Computed values

Compound; System; Theory; Result
first intermediate in the aqueous cleavage of the Si-Si bond of Si(OH)F-Si on an edge of a ten-atom cage cut from silicon and capped with H, as on a (100) face (a cluster model of silicon) by NH2O⁻; "3 further explicit waters, etchant at 1 mol/L, associative path; at this point: adduct"; B3LYP-D4/C-PCM; interatomic distance r(Si-Si) for the bond to the departing group 2.370 Å
first intermediate of Si-Si bond rupture in the silicon model cluster SiH₂(SiH₃)-SiH₃ by HF₂⁻ in water; "2 further explicit waters, etchant at 1 mol/L, associative path; at this point: adduct"; B3LYP-D4/C-PCM; "interatomic distance r(Si-Si) for the bond to the departing group 2.344 Å; length of the new Si-F bond 1.949 Å; angle between the newly formed bond and the leaving-group bond 91 °"
third transition state (TS3) in the aqueous cleavage of the Si-Si bond of Si(SiH₃)₃-SiH₃, a cluster model of silicon, by NH₂O⁻; "3 further explicit waters, etchant at 1 mol/L, associative path; at this point: H transfer"; B3LYP-D4/C-PCM; "interatomic distance r(Si-Si) for the bond to the departing group 4.465 Å; imag. freq. (abs. value) 1373 cm⁻¹"
the first transition state in the aqueous oxidation of the Si-Si bond of SiH(SiH3)2-SiH3 (a cluster model of silicon) by H2O2; "2 further explicit waters, etchant at 1 mol/L, multistep oxidation; at this point: Si-O forms"; B3LYP-D4/C-PCM; "interatomic distance r(Si-Si) for the bond to the departing group 2.349 Å; imag. freq. (abs. value) 77 cm⁻¹"